Calculated properties

We ran GGA-PBEsol on the (110) facet of Pd2GeSi [P4/mmm] (4.3 Å film) and found that its work function φ is 4.65 eV.
We ran HSE06 hybrid DFT on tetragonal NaBH4 [P42/nmc] and found that its calculated smallest direct gap is 7.584 eV.